[HISS] Ga dangling bond (backed by two As and one O) with Ge in place of the Ga near the interface of Al2O3 on cation-terminated In0.5Ga0.5As(001), 0.3 Å into the In0.5Ga0.5As from interface 2, the lower cation-terminated (001) face of In0.5Ga0.5As against Al2O3 (remark: one site in one model; one charge is only metastable; the defect moves or rebonds away from this site; the same calculation in HSE06 missed its lab check): transition level above valence band of In0.5Ga0.5As (0/-2) = 1.70 eV, transition level above valence band of In0.5Ga0.5As (-1/-2) = 1.30 eV
[TASK] V_P close to the coherent In0.5Ga0.5As/InP(001) heterointerface, In0.5Ga0.5As strained to InP, 8.2 Å into the InP from interface 1, at a site bonded to 4 In (remark: one site in one model; the same calculation in HSE06 missed its lab check): transition level above valence band of In0.5Ga0.5As (+1/-1) = 0.44 eV